crystal  symmetry  functional  atomic volume [A^3/atom]
NiAgCu2  I-4m2  DFT-r2SCAN  12.6
rock-salt ScC  -  DFT-PBEsol  12.5